gas-phase dissociative ionization e⁻ + AlCpCl2 → AlCpCl + Cl⁺ + 2 e⁻ by ωB97M-V//ωB97X-D3(BJ) (remark: not checked against measurements) => thermochemical threshold Eth(0 K) 17.90 eV
zircon-type HfSiO4, missing oxygen atom (v(O)), charge -1, spin 1/2, about Cs symmetry, nucleus: Hf with 7 O at 2.11 to 2.26 Å, 3.36 Å from the atom with the most spin by HSE06 (remark: hardly checked against measurements for such a metal; this charge is never the stable one; the orbital term is left out, and may be large; the isotropic part lacks core polarization) => hafnium-177 hyperfine interaction tensor eigenvalue closest to zero 57.0 MHz, ¹⁷⁷Hf A-tensor eigenvalue of intermediate magnitude 65.8 MHz, hafnium-177 hyperfine interaction tensor eigenvalue farthest from zero 87.1 MHz
InGaZnO4 (P2/m), complex of an aluminum dopant on a gallium site and a missing oxygen atom (Al(Ga)–v(O)), ordered-cation cell, O site, neighbours 2 Ga + 2 Zn, d_avg = 1.99 Å, M = 1 μB (q = +1), M = 0 μB (q = 0), metastable at q = +1 by HSE06 (remark: one charge is never the lowest (negative U); the pair isn't bound at some charges; such barriers missed their lab check, and real ones can be far lower) => classical electron trapping barrier from configuration-coordinate potential energy curves, defect charge +1 before capture 0.02 eV, Marcus activation energy for electron capture by the defect in charge state +1 0.02 eV, classical activation energy for hole capture at charge 0, from the CC diagram 0.19 eV, non-radiative hole-capture barrier by Marcus theory, starting from charge state 0 0.21 eV
gaseous Ge2H4⁻, doublet, anion of: digermene by ωB97X-D3(BJ) => bond distance d(Ge–H) 1.584 angstrom, distance between the Ge atoms 2.429 angstrom
gas-phase dissociation GaMe3(OMe2)⁻ (in loosely held pieces) → GaMe2(OMe2)⁻ (as loosely held pieces) + CH3 by ωB97M-V//ωB97X-D3(BJ) (remark: not checked against measurements; the ion is at best metastable; a dipole-bound anion wouldn't show in this basis) => energy change on dissociation at 0 K 2.03 eV
pristine (100) surface of TiN, RuO4 adsorbed on a full inhibitor layer of 3-hexyne (bound by hexyne → C6H9* + ½ H2; 2.8 per nm²), surface cell area 1.78 nm² by transition-state theory on optB88-vdW//r2SCAN+rVV10 (remark: not checked against measurements; its electronic state is in doubt; with estimated vibrations) => Arrhenius Ea for molecular desorption at 250 °C 4.07 eV, 150 °C rate constant for desorption as the intact molecule, as log10(k/s⁻¹) -30.8, 250 °C rate constant for desorption as the intact molecule, as log10(k/s⁻¹) -21.5, 350 °C rate constant for desorption as the intact molecule, as log10(k/s⁻¹) -15.2
near-interface oxygen vacancy in a-Al2O3/a-InGaZnO4, 0.4 Å into the amorphous Al2O3 from interface 2, total charge 0, reaction: the O vacancy + H2 → 2 H on its cations by r2SCAN + harmonic transition-state theory (remark: one path at one site in one model; the H2 is bound to the site; only H's modes are counted, with one too many at the saddle; no tunnelling; not checked against measurements) => reverse-rate isotope ratio, H over D, at T = 125 °C 1.0, reverse-rate isotope ratio, H over D, at T = 400 °C 1.0
gas-phase protolysis Ni(CH2CHCH2)Cp + HCl → NiCpCl + CH3CHCH2 by r2SCAN-D4//ωB97X-D3(BJ) (remark: the same calculation in ωB97M-V missed its lab check on activation energies; a lower saddle may exist) => 298 K activation enthalpy for the singlet channel measured from the separated-reactant asymptote 62.2 kJ mol⁻¹
OH adsorbate on Mo(321) by rev-vdW-DF2 => net Bader charge of the adsorbate -0.61 e, ΔΦ upon adsorption (1 adsorbate per 1.11 nm²) -0.12 eV, highest adsorbate normal-mode frequency (harmonic approximation) 3634 1/cm
isolated slab with 8 metal-atom layers built from bulk ferroelectric Pca21 HfO2 in the (011) orientation, polar axis ∥ c, 1 (3 O → 2 N)/37 Å² per face by PBEsol on r2SCAN+rVV10 geometries (remark: not checked against measurements) => relative energy of the parent bulk polymorph, referenced to bulk monoclinic P21/c 60.0 meV per cation, E_vac(P+ face) − E_vac(P− face) -1.06 eV
a-Si2N2O with mixed termination (1.7 NH2 + 3.4 OH + 3.4 NH per nm²), reaction N-H* + Si2H6 → N-SiH3* + SiH4, supercell area 1.18 nm², p_gas = 10 Pa by transition-state theory on optB88-vdW//r2SCAN+rVV10 (remark: r2SCAN+rVV10 missed its lab check on sticking probabilities; its edge-sharing tetrahedra may be unusually reactive; one patch of a glass that a learned potential made; the slab has a lower form; with estimated vibrations) => log10 of the rate constant from the adsorbed state in s⁻¹ at 250 °C -4.0
β-Si3N4, chromium dopant on a silicon site (Cr(Si)), net magnetization 2 μB (q = 0), 3 μB (q = -1) by HISS (remark: such values missed their lab check) => vertical emission energy for radiative electron capture at charge state 0 2.98 eV, vertical photoionisation energy for electron release from charge state -1 4.91 eV, classical (Franck-Condon) emission energy for radiative hole capture at charge -1 1.71 eV, optical ionization energy (vertical) for hole detrapping from charge 0 3.65 eV
Ag (Fm-3m), suspended (100)-oriented film, 3.08 nm in thickness,, thickness 15 ML, temperature 300 K, current direction [001] by r2SCAN (remark: not checked against measurements) => Sharvin conductance per unit width with EF shifted by -0.2 eV 32.1 G₀/nm, Sharvin conductance per unit width with EF shifted by -0.1 eV 32.4 G₀/nm, Sharvin conductance per unit width with EF shifted by +0.1 eV 32.0 G₀/nm, Sharvin conductance per unit width with EF shifted by +0.2 eV 32.5 G₀/nm
Ni2Si (Pnma), 0.2 atomic percent excess silicon by RPBE + dilute-defect thermodynamics (remark: the same calculation in r2SCAN missed its lab check on diffusion in compounds) => effective activation energy for diffusion via Ni vacancies along the b axis at 300 °C (formation + migration) 0.84 eV, effective activation energy for diffusion via Si vacancies along the b axis at 300 °C (formation + migration) 4.26 eV, total effective activation energy Qb for diffusion parallel to the b axis by the Ni antisite/vacancy defect pair at 300 °C, sum of formation and migration terms 6.58 eV, total effective activation energy Qb for diffusion parallel to the b axis by the Si antisite/vacancy defect pair at 300 °C, sum of formation and migration terms 0.80 eV, Q_eff for Ni interstitial-mediated diffusion, ∥ b, 300 °C (E_f + Em) 4.02 eV, Q_eff for Si interstitial-mediated diffusion, ∥ b, 300 °C (E_f + Em) 2.97 eV
Hf0.5Zr0.5O2 in the tetragonal P42/nmc phase, +1% biaxial strain relative to the polar phase's (101) plane, lowest-energy orientation for this phase, one Hf16Zr16O64 SQS cell by r2SCAN+rVV10 => Hf effective coordination number 6.5, mean bond distance of Hf to its bonded neighbours 2.139 angstrom, Zr effective coordination number 6.6, mean bond distance of Zr to its bonded neighbours 2.153 angstrom, O effective coordination number 3.3, mean bond distance of O to its bonded neighbours 2.146 angstrom
the reaction Ni(PF3)* → Ni* + PF3* on Al/Ni-terminated NiAl(110) by rev-vdW-DF2 (remark: this method missed its lab check; an earlier saddle may be higher; the saddle is mainly another motion than the bond's breaking) => reaction barrier measured from the adsorbed reactant 0.79 eV